V3N2 (No. 167)
functional: DFT-r2SCAN
spin polarization of the current (negative for minority spin): 0.00 %
ħω_p (minimum over directions): 3.36 eV
ħω_p (largest principal component): 3.50 eV
ρ × λ: 11.2 10⁻¹⁶ Ω m²
ρλ along the best axis: 10.6 10⁻¹⁶ Ω m²
resistivity–mean free path product along the least favorable axis: 11.5 10⁻¹⁶ Ω m²

Ca3Pd2 (No. 139)
functional: r²SCAN+rVV10
spin polarization of the current (negative for minority spin): 0.00 %
√⟨v_F²⟩: 6.11 10⁵ m/s
ħω_p (minimum over directions): 3.65 eV
ρ × λ: 21.3 10⁻¹⁶ Ω m²
ρλ along the best axis: 19.1 10⁻¹⁶ Ω m²
resistivity–mean free path product along the least favorable axis: 22.6 10⁻¹⁶ Ω m²

Ba4ZrNb9O18 (No. 139)
functional: DFT-r2SCAN
spin polarization of the current (negative for minority spin): 0.00 %
ħω_p (minimum over directions): 0.92 eV
ħω_p (largest principal component): 3.13 eV
ρ × λ: 36.7 10⁻¹⁶ Ω m²
ρλ along the best axis: 25.8 10⁻¹⁶ Ω m²
resistivity–mean free path product along the least favorable axis: 239.0 10⁻¹⁶ Ω m²

CaNiGa4 (No. 63)
functional: DFT-r2SCAN
spin polarization of the current (negative for minority spin): 0.00 %
ħω_p (minimum over directions): 4.11 eV
ħω_p (largest principal component): 6.45 eV
ρ × λ: 14.0 10⁻¹⁶ Ω m²
ρλ along the best axis: 10.3 10⁻¹⁶ Ω m²
resistivity–mean free path product along the least favorable axis: 21.3 10⁻¹⁶ Ω m²